First-principles data

the filling of voids (a learned potential's choice of filling) gives Ni4ZnIn (space group Amm2) (element: H) a number of H atoms inserted per formula unit of 1.
the filling of voids (a learned potential's choice of filling) predicts that B2 LuIr (element: H) has a number of H atoms inserted per formula unit of 3.
the filling of voids (a learned potential's choice of filling) gives LaPdAl2 (space group Cmcm) (element: H) a number of H atoms inserted per formula unit of 2.